First-principles data

Nb4V2Mo3 (P-3m1, no. 164)
functional: r2SCAN
D_calc: 8.715 g/cm3
nearest-neighbor distance averaged over all atoms: 2.679 Å
unit cell dimension a: 4.527 Å
lattice constant c: 8.172 Å
average distance from the V site to its 8 nearest neighbors: 2.749 Å